Co2O2(SO4)·2H2O [I-4] (compare: mixture) was studied in PBEsol against the same mixture, where its PBEsol decomposition energy ΔE_decomp (compound minus competing-phase mixture) equals 8 meV per atom.